LAK on r2SCAN geometries predicts that an In atom (neighbours O at 2.11, 2.16, 2.16, 2.18 and 2.27 Å; nearest metal Zn at 3.05 Å; 2.26 Å from the defect) at an O vacancy (charge +1; the missing O was bonded to 3 In and 1 Ga; nearest metals In at 2.1 Å, In at 2.3 Å, Ga at 2.3 Å, In at 2.5 Å and Ga at 3.4 Å) in InGaZnO4 in the amorphous phase (remark: not checked against measurements; a learned potential made the glass; it may ionize in a larger cell; the isotropic part lacks core polarization; this form is never the stable one in HSE06) has a ¹¹⁵In Fermi contact hyperfine coupling of 764 MHz, a ¹¹⁵In HFCC (smallest-magnitude principal component) of 746 MHz, a ¹¹⁵In hyperfine interaction along the principal axis of second-strongest coupling of 747 MHz and a ¹¹⁵In HFCC (largest-magnitude principal component) of 800 MHz.

HSE06 on r2SCAN geometries predicts that an In atom (neighbours O at 2.03, 2.05, 2.13 and 2.17 Å; nearest metal Ga at 3.29 Å; 4.56 Å from the defect) at an O vacancy holding two H (charge +1; as H2; the missing O was bonded to 3 Ga; nearest metals Ga at 1.8 Å, Ga at 2.2 Å, Ga at 2.3 Å, Ga at 3.3 Å and In at 3.4 Å) in amorphous In-Ga oxide (In:Ga = 1:1) (remark: not checked against measurements; a learned potential made the glass; it may ionize in a larger cell; this method's Ga and In couplings were 30 to 70% too small in two measured radicals; the isotropic part lacks core polarization; this form is never the stable one in HSE06) has a ¹¹⁵In Fermi contact hyperfine coupling of 49.1 MHz, a ¹¹⁵In HFCC (smallest-magnitude principal component) of 48.3 MHz, a ¹¹⁵In hyperfine interaction along the principal axis of second-strongest coupling of 48.4 MHz and a ¹¹⁵In HFCC (largest-magnitude principal component) of 50.5 MHz.

r2SCAN meta-GGA predicts that an In atom (neighbours O at 2.12, 2.16, 2.19, 2.19, 2.32 and 2.37 Å; nearest metal Zn at 2.97 Å; 5.64 Å from the defect) at an O vacancy (charge +1; the missing O was bonded to 1 In, 1 Ga and 2 Zn; nearest metals Ga at 1.9 Å, Zn at 2.0 Å, Zn at 2.4 Å, In at 2.6 Å and In at 3.4 Å) in a-InGaZnO (In:Ga:Zn = 3:1:2) (remark: not checked against measurements; a learned potential made the glass; this method's Ga and In couplings were 30 to 70% too small in two measured radicals; the isotropic part lacks core polarization; this form is never the stable one in HSE06) has a ¹¹⁵In Fermi contact hyperfine coupling of 55.6 MHz, a ¹¹⁵In HFCC (smallest-magnitude principal component) of 53.2 MHz, a ¹¹⁵In hyperfine interaction along the principal axis of second-strongest coupling of 53.6 MHz and a ¹¹⁵In HFCC (largest-magnitude principal component) of 59.8 MHz.